r2SCAN on HSE06 geometries predicts that Mg on Al's site next to Mg on Al's site in α-Al2O3 (R-3c) (charge -1, spin 1/2, about C1 symmetry) has a net spin magnetization summed over all Al sites of -0.01 electrons, a net spin magnetization summed over all Mg sites of 0.00 electrons and a net spin magnetization summed over all O sites of 1.01 electrons.